Compound; Symmetry; Case; Functional; Remark; Energy of formation [eV]
Ge3Si3N8; C2; neutral Si vacancy (site 1 of 2), 28-atom cell, from the pure elements; PBEsol+D3(BJ); doubtful: it includes the strain energy of another functional's geometry; 10.7
monoclinic KO3Cl; P21/m; neutral K vacancy, 40-site supercell, all Δμ = 0 relative to the elemental phases; PBE+rVV10L; doubtful: it includes the strain energy of another functional's geometry; 5.6